* amorphous InGaZnO4, O atom (bonded to 2 In and 1 Ga; 3.07 Å from the defect) at an O vacancy (charge +2; the missing O was bonded to 1 In, 2 Ga and 1 Zn; nearest metals Ga at 2.2 Å, Ga at 2.2 Å, In at 2.3 Å, Zn at 2.7 Å and In at 3.3 Å): r2SCAN (remark: such values missed their lab check; a learned potential made the glass) ¹⁷O quadrupolar coupling constant C_Q 2.77 MHz, electric-field-gradient (EFG) asymmetry η 0.14